First-principles data

## CdAt2 (R-3m)
r2SCAN+rVV10 results
mean Bader basin volume V_Bader of Cd: 19.9 Å^3
mean Bader basin volume V_Bader of At: 48.1 Å^3

## Ti3CrS6 (R-3)
r2SCAN results
mean Bader basin volume V_Bader of Cr: 10.2 Å^3
mean Bader basin volume V_Bader of Ti: 9.1 Å^3
mean Bader basin volume V_Bader of S: 23.3 Å^3

## Ga2CoY5 (Pbam)
r2SCAN results
mean Bader basin volume V_Bader of Y: 18.8 Å^3
mean Bader basin volume V_Bader of Co: 33.3 Å^3
mean Bader basin volume V_Bader of Ga: 34.9 Å^3

## AuPd3La2Sb4 (P-4m2)
r2SCAN results
mean Bader basin volume V_Bader of La: 23.8 Å^3
mean Bader basin volume V_Bader of Pd: 21.3 Å^3
mean Bader basin volume V_Bader of Au: 23.9 Å^3
mean Bader basin volume V_Bader of Sb: 24.7 Å^3

## BaCo4Sb2O12 (I4/m)
r2SCAN+U results
mean Bader basin volume V_Bader of Ba: 24.4 Å^3
mean Bader basin volume V_Bader of Co: 7.2 Å^3
mean Bader basin volume V_Bader of Sb: 9.0 Å^3
mean Bader basin volume V_Bader of O: 11.7 Å^3

## Mg23Gd6C (Fm-3m)
r2SCAN results
mean Bader basin volume V_Bader of Gd: 24.3 Å^3
mean Bader basin volume V_Bader of Mg: 22.0 Å^3
mean Bader basin volume V_Bader of C: 20.0 Å^3

## La2Ir4AlGe3 (P-4m2)
r2SCAN results
mean Bader basin volume V_Bader of La: 20.1 Å^3
mean Bader basin volume V_Bader of Ir: 23.8 Å^3
mean Bader basin volume V_Bader of Al: 6.8 Å^3
mean Bader basin volume V_Bader of Ge: 14.8 Å^3

## NaUF6 (Fm-3m)
r2SCAN+U results
mean Bader basin volume V_Bader of Na: 8.2 Å^3
mean Bader basin volume V_Bader of U: 15.7 Å^3
mean Bader basin volume V_Bader of F: 18.0 Å^3